First-principles data

Calculations on the reaction TaCl5 → TaCl4* + Cl* at a full inhibitor layer of butanethiol (bound by BuSH → C4H9* + S* + ½ H2; 2.7 per nm²), less one molecule per cell, on clean W(110) (1.48 nm² cell) with r²SCAN+rVV10 (remark: an unconfirmed saddle; the inhibitors move aside, over an unknown barrier) yield a reacting Ta-Cl distance at the transition state of 3.69 Å, a reacting Ta-W distance at the transition state of 2.73 Å and a reacting Cl-W distance at the transition state of 2.52 Å.